We ran LDA on an intermetallic Ir₂Al₉(001) slab in P2₁/c, monoclinic (13.1 Å film) and found that its total DOS at the Fermi energy is 0.333 states/eV per atom. We ran PW91 on a 2D form of TiSnS₂TeSe (remark: doubtful) and found that its E_vac − EF is 5.68 eV. We ran PBE+D3(BJ) on a 2D form of TaMoSe₄ (tantalum molybdenum selenide) in Cm, monoclinic (2 layers) and found that its E_vac − EF is 5.43 eV. When a GeSiO₄(110) slab in C222₁, orthorhombic (15.0 Å film) is calculated with PBEsol, the ionization energy is 8.29 eV.